According to r2SCAN meta-GGA, a Zn dopant on a Sn site neighboring a Nb dopant on a Sn site in rutile SnO2 [P42/mnm, #136] has a binding energy of the complex (positive if bound) for (Nb(Sn)–Zn(Sn))⁰ from Nb(Sn)⁺¹ + Zn(Sn)⁻¹ of 0.91 eV and a binding energy of the complex (positive if bound) for (Nb(Sn)–Zn(Sn))⁻¹ from Nb(Sn)⁺¹ + Zn(Sn)⁻² of 1.43 eV.